Simulation summary

tetragonal Cs-Sr-Bi compound CsSrBi (#129), pressure: 3 GPa
functional: DFT-LDA
elastic stiffness c13: 24.52 GPa
elastic stiffness c33: 45.37 GPa
elastic stiffness c44: 0.38 GPa
Poisson's ratio from the Hill-averaged bulk and shear moduli: 0.433

rhombohedral La2InTe (lanthanum indium telluride) (#166)
functional: r²SCAN
elastic stiffness c13: 41.96 GPa
elastic stiffness c33: 77.10 GPa
elastic stiffness c44: 42.03 GPa
Poisson's ratio from the Hill-averaged bulk and shear moduli: 0.310
longitudinal acoustic velocity (polycrystalline average): 3.549 km s⁻¹
shear sound speed (polycrystalline): 1.864 km s⁻¹

rhombohedral MgCd3S2Se2 (#160)
functional: GGA-PBEsol
elastic stiffness c13: 39.08 GPa
elastic stiffness c33: 87.79 GPa
elastic stiffness c44: 13.91 GPa
Poisson's ratio from the Hill-averaged bulk and shear moduli: 0.366
longitudinal acoustic velocity (polycrystalline average): 4.056 km s⁻¹
shear sound speed (polycrystalline): 1.866 km s⁻¹

trigonal LaLiCdAs2 (lanthanum lithium cadmium arsenide) (#156)
functional: GGA-PBEsol
elastic stiffness c13: 39.16 GPa
elastic stiffness c33: 105.0 GPa
elastic stiffness c44: 37.13 GPa
Poisson's ratio from the Hill-averaged bulk and shear moduli: 0.249
longitudinal acoustic velocity (polycrystalline average): 4.364 km s⁻¹
shear sound speed (polycrystalline): 2.522 km s⁻¹

tetragonal MgMn2B2 (magnesium manganese boride) (#139)
functional: r²SCAN
remark: doubtful: it relaxed to a cell whose proportions differ from the given one's by over 8%
elastic stiffness c13: 95.09 GPa
elastic stiffness c33: 326.0 GPa
elastic stiffness c44: 89.37 GPa
highest spin moment of any atom: 2.272 Bohr magnetons
Poisson's ratio from the Hill-averaged bulk and shear moduli: 0.251

tetragonal Ti-Au-Al-Ga compound Ti2Au2AlGa (#115)
functional: HSEsol+SOC
elastic stiffness c13: 116.5 GPa
elastic stiffness c33: 202.1 GPa
elastic stiffness c44: 84.34 GPa
Poisson's ratio from the Hill-averaged bulk and shear moduli: 0.307
longitudinal acoustic velocity (polycrystalline average): 5.050 km s⁻¹
shear sound speed (polycrystalline): 2.666 km s⁻¹

ZnTiN2 (I-42d)
functional: GGA-PBEsol
elastic stiffness c13: 150.3 GPa
elastic stiffness c33: 228.7 GPa
elastic stiffness c44: 80.13 GPa
Poisson's ratio from the Hill-averaged bulk and shear moduli: 0.349
longitudinal acoustic velocity (polycrystalline average): 7.080 km s⁻¹
shear sound speed (polycrystalline): 3.411 km s⁻¹

tetragonal Ni-Mg compound Ni8Mg (#139)
functional: GGA-PBEsol
elastic stiffness c13: 150.6 GPa
elastic stiffness c33: 265.5 GPa
elastic stiffness c44: 129.8 GPa
highest spin moment of any atom: 0.517 Bohr magnetons
Poisson's ratio from the Hill-averaged bulk and shear moduli: 0.290
longitudinal acoustic velocity (polycrystalline average): 6.087 km s⁻¹